Calculated properties

Q: What does HSE06 give for Bi2CdO6 (bismuth cadmium oxide) in P-31m?
A: The computed Eg (direct) is 1.61 eV.

Task: estimate the r²SCAN+rVV10 result for Ba2ZnCl6 (barium zinc chloride) in P2_1/c.
Answer: computed Eg (direct) 4.71 eV

Task: estimate the HSE06 result for B2 rubidium chloride.
Answer: computed Eg (direct) 6.59 eV
As measured, RbCl (NaCl type, Fm-3m) has a band gap of 8.2 eV.

Q: What does r²SCAN+rVV10 give for spinel Sc2CdS4?
A: The computed Eg (direct) is 1.32 eV.
Experiment gives it an optical gap of 2.3 eV (spinel, optical absorption).